DFT results

DFT (PBEsol) gives Ca2PdCu (Fm-3m) a bulk resistivity at room temperature of 12.8 micro-ohm cm.
hybrid DFT (HSE06) predicts that L12 TaCo₃ (Pm-3m, #221) has a heat of formation of 0.22 eV atom⁻¹.
HISS predicts that CsBe₄P₃ (P4/mmm, #123) (pressurized to 16 GPa) has a theoretical electronic band gap of 1.26 eV.
DFT (PBEsol) gives PtCoO2 (R-3m) (+3% biaxial strain in the (10-10) plane) a volume per atom of 10.4 Å³ per atom.
DFT (r2SCAN) predicts that K₂Li₄BiAs (Pmm2, #25) has a unit cell dimension a of 4.653 Å, a unit cell dimension b of 6.909 Å, a lattice parameter c of 6.520 Å, a density ρ of 3.089 g cm⁻³ and an average nearest-neighbor distance ⟨dNN⟩ of 2.817 Å.
DFT (PBEsol) predicts that WNi₃Cu₂ (P4/mmm, #123) (using the WNi₃Zn₂ cell parameters) has an electronic density of states near the Fermi level (within about 0.2 eV) of 0.850 states/eV per atom, an orientationally averaged unscreened plasma frequency of 4.763 eV, a Drude ħω_p (ab-plane component) of 4.917 eV, a bare c-axis plasma frequency ωp,c of 4.441 eV, a ρ × λ (directional average) of 8.868 10⁻¹⁶ Ω m² and a basal-plane resistivity scaling figure of merit (ρ0λ) of 8.446 10⁻¹⁶ Ω m².
AM05 gives HgHfF₆ (R-3, #148) (remark: doubtful: it relaxed to a cell whose proportions differ from the given one's by over 8%) a volume per atom of 15.1 Å³ per atom.
rVV10 gives β-PbO (Pbcm, #57) ((100) biaxial strain, ε = +0.5%) an energy relative to the unstrained structure of 0.281 meV per atom and an average in-plane stress (tensile positive) of 0.445 GPa.
DFT (r2SCAN) predicts that Cu₄Si (I4/m, #87) has a unit cell dimension a of 5.629 Å, a lattice parameter c of 3.647 Å, a density ρ of 8.113 g cm⁻³, an average nearest-neighbor distance ⟨dNN⟩ of 2.480 Å and an average distance d_avg from Si to the 12 nearest atoms of 2.533 Å. Experimentally, Cu4Si (phase not stated) has a density of 7.53 g/cm³.
EAM (force field) predicts that Zr₄NiPd (P4/mmm, #123) has a bulk modulus B0 of 119 GPa.
hybrid DFT (HSE06) gives Zn₂Ga₂O₅ (R3m, #160) a volume per atom of 10.9 Å³ per atom.
DFT (PBEsol) predicts that CaTiPt2Ga (I-4m2) has a lowest q = 0 optical phonon frequency ν_opt (minus sign if imaginary) of 95.72 cm⁻¹.
DFT (PBEsol) predicts that SrCaPb2O6 (Pmc21) has a CBM effective mass of 0.52 mₑ.
MS0 predicts that BaHSI (P6₃mc, #186) (remark: doubtful) has a direction-averaged hole mass mh (harmonic mean) of 4.513 mₑ.
SevenNet-0+D3(BJ) (machine-learned potential) predicts that Si₂CN₄ (Aea2, #41) ((001) biaxial strain, ε = +0.5%) has an energy relative to the unstrained structure of 0.753 meV per atom and an average in-plane stress (tensile positive) of 1.827 GPa.
DFT (PBEsol) gives Sn₄MgS₅ (R-3m, #166) a volume per atom of 22.6 Å³ per atom.